Formula	Symmetry	Case	Functional	Remark	Result
β-Si₃N₄(0001) (6.0 NH₂/nm², 6.0 NH/nm²)	-	Cl atom (in C3H7Cl2Si; bonded to Si; one of 2 alike) of the adsorbed product of the step N-H* + Si(nPr)Cl3 → N-Si(nPr)Cl2* + HCl, at a coverage of 0.67/nm²	r²SCAN ΔSCF on r²SCAN+rVV10 geometries	its lab check passed, but had no case like this; the product may have lower forms	Cl 2p3/2 core-level binding energy (CLBE, from the surface's pre-adsorption vacuum level, aligned to one measured peak) 203.98 eV
Gd–Ti co-doped polar o-phase Hf₀.₅Zr₀.₅O₂ (Pca2_1) with Gd on 6.25% and Ti on 3.12% of cation sites, compensated by vacancies on 1.56% of O sites	-	no applied stress, Zr₁₅Hf₁₄Gd₂TiO₆₃ quasirandom supercell (one configuration), homogeneous reversal via polar-spacer layer interchange	DFT-LDA	not checked against measurements	polarisation switching barrier 26.4 meV per formula unit; energy of the switched state relative to the initial state, with the dopant sites unchanged 10.2 meV per formula unit; Psp (half the switching charge along c) 50.2 μC cm⁻²
Gd/Nb co-substituted Pca2₁ Hf₀.₅Zr₀.₅O₂ (Gd on 12.5% of cation sites, Nb on 12.5% of cation sites)	-	σ = 0, single SQS configuration, Hf₁₂Zr₁₂Gd₄Nb₄O₆₄	HSE	-	⟨ε^S⟩, static relative permittivity 27.8; static dielectric constant along the long a axis at fixed strain 21.7; ε22^S (static) 29.5; polar-axis (c) static dielectric constant, strain-clamped 32.3
amorphous InGaZnO4	-	Zn atom (bonded to 4 O at 1.94 to 2.00 Å), defect-free, quenched sample 8	HSE06 on r²SCAN geometries	such values missed their lab check; a learned potential made the glass	QCC C_Q for Zn-67 17.2 MHz
CHCHCHCHCHO* on Ru(0001)	-	-	r²SCAN+rVV10//rev-vdW-DF2	the same calculation in rev-vdW-DF2 missed its lab check	formation energy relative to CH₄(g), H₂O(g) and H₂(g) 4.26 eV
Si-Si bond cleavage in Si(OH)₂F-SiH₃ (a cluster model of silicon) by OH⁻ in aqueous solution	-	3 extra explicit H2O, [etchant] = 1 M, associative pathway	ωB97M-V/SMD//B3LYP-D4	this method missed its lab check	complexation free energy at 25 °C (reactant complex minus separated reactants) -22.9 kJ/mol; ΔG‡(TS1) vs. separated reactants (Si–O formation, 25 °C) 24.0 kJ/mol; ΔG for forming the first intermediate, an adduct, from the separate reactants at 25 °C -27.4 kJ/mol; ΔG‡ of TS2 (Si–Si scission, 25 °C) measured from the separated reactants -1.1 kJ/mol; ΔG(separated reactants → Int2) at 25 °C, with the bond cleaved and a new substituent on the central atom -28.4 kJ/mol; relative Gibbs energy of the third transition state (hydrogen transfer, 25 °C, separated reactants = 0) -26.3 kJ/mol
amorphous SiO₂ with 4.1 OH groups/nm²	-	Al atom (bonded to 3 N, and to O of the surface) of intact adsorbed Al(NMe2)3, at a coverage of 0.69/nm²	r²SCAN+rVV10	one small patch, and a learned potential made the glass; the surface is metastable, as it has a lower form; at best metastable, as a reacted form is lower	shortest Al–N bond length 1.79 Å; d_max(Al–N) 1.91 Å; Al(adsorbate)-O(surface) bond distance 1.87 Å; height above the topmost non-hydrogen atom of the adsorbate-free surface 0.2 Å
gaseous triethylborane (BEt3)	-	C atom (bonded to 3 H and C; one of 3 alike), single molecule in vacuum	PBEsol ΔSCF on r²SCAN+rVV10 geometries	-	vacuum-referenced C 1s core-level binding energy calibrated against one experimental peak 290.35 eV; C 1s XPS peak shift in binding energy, referenced to C with 4 bonded H neighbours in CH₄ vapour -0.49 eV
wurtzite GaN alloyed with Mg and Ge at 25% and 25% of the cation sites, respectively	-	unstressed single-domain crystal, disorder represented by a single Ga₂₄Mg₁₂Ge₁₂N₄₈ quasirandom cell	r²SCAN+rVV10	not checked against measurements	elastic stiffness constant C11 314 GPa; elastic stiffness constant C12 121 GPa; elastic stiffness constant C13 94 GPa; elastic stiffness constant C33 331 GPa; elastic stiffness constant C44 88 GPa
SiBCN glass (H atomic fraction 8%, model stoichiometry Si₂₈B₂₄N₅₄C₈H₁₀)	-	reaction B-C + H2 → B-H + H-C of one molecule with one B-C bond, for a single 1.64 Å bond selected for its low transition-state energy, attacked B coordinated by 1 N and 2 C, leaving C by 2 B and 2 Si at 91°, 117° and 121° to that bond	PBE0-D3(BJ) on r²SCAN+rVV10 geometries	the same calculation in r2SCAN+rVV10 missed its lab check on reaction energies; the glass is a bond-switching model; this glass's gap and easiest reactions may be those of defects	energy change on reaction, starting from the free gas and the gas-free glass (negative when favoured) -1.19 eV
tetragonal HfSiO₄	I4₁/amd, #141	Hᵢ-Hᵢ, defect charge -1, electron spin 1/2, point symmetry ~C2	DD-PBE0 on HSE06 geometries	this charge is never the stable one	net unpaired spin on all hydrogen atoms combined 0.66 electrons; net unpaired spin on all hafnium atoms combined 0.02 electrons; net unpaired spin on all oxygen atoms combined 0.26 electrons; net unpaired spin on all silicon atoms combined 0.07 electrons
hexagonal Lu₅Ir₃	P6₃/mcm, #193	relaxed using the r2SCAN functional	GGA-PBEsol	-	average Fermi velocity 3.64 ×10⁵ m/s
gas-phase reaction e + AlF(NH₂) → Al(NH₂) + F⁺ + 2e	-	-	CCSD(T)//ωB97X-D3(BJ)	not checked against measurements	thermodynamic threshold (T = 0 K) 22.25 eV
aqueous [MnCl3(H2O)2]⁻	-	trigonal bipyramidal, sextet	B3LYP-D4/C-PCM with no outer waters	-	shortest Mn–Cl bond distance 2.396 Å; Mn–Cl bond length (max) 2.421 Å; Mn–O(H2O) bond length 2.311 Å
uncovered Ir(111) surface	-	reaction AlCl3 → AlCl2* + Cl* (dissociative adsorption), 1.02 nm² slab cell	RPBE//r²SCAN+rVV10	not checked against measurements	E_ads of the unreacted molecule (negative = bound) -0.66 eV; energy of reaction, from isolated reactants to product -0.27 eV; reaction energy at the most stable site found, from separated reactants to product -0.47 eV
isolated Ca⁰–Pt⁰ atom pair	-	for the lowest-energy unrestricted determinant found	scalar-relativistic r²SCAN	-	⟨S²⟩ at 1.3 Å 0.00; ⟨S²⟩ at 1.4 Å 0.00; ⟨S²⟩ at 1.5 Å 0.00; ⟨S²⟩ at 1.6 Å 0.00; ⟨S²⟩ at 1.8 Å 0.00; ⟨S²⟩ at 2 Å 0.00